hydroxylated α-cristobalite SiO2(101) (4.9 OH/nm², single silanols), etch step (*CH2)2(*O)SiF + HF(g) → (*CH2)2SiF2 + *OH (HF breaking the Si-O back bond; CH2 in place of two of the site's O neighbours), 1.63 nm² cell; RPBE//r2SCAN+rVV10 (remark: r2SCAN+rVV10 missed its lab check on barriers); reaction barrier measured from the adsorbed initial state 1.99 eV; transition state energy ETS referenced to the free reactants 1.63 eV; backward activation energy Ea,b 1.43 eV
clean Si(001)-2×1, strained by −3.0% in its plane, reaction SiH3CH3(g) → SiH2CH3* + H* (dissociative adsorption) at the two atoms of one dimer (bare Si and bare Si), 2.22 nm² cell; HSE06-D3(BJ)//r2SCAN+rVV10 (remark: r2SCAN+rVV10 missed its lab check on barriers); activation energy with respect to the adsorbed reactant 0.37 eV; relative energy of the transition state (zero = separated reactants) -0.34 eV; ΔE‡_rev 2.05 eV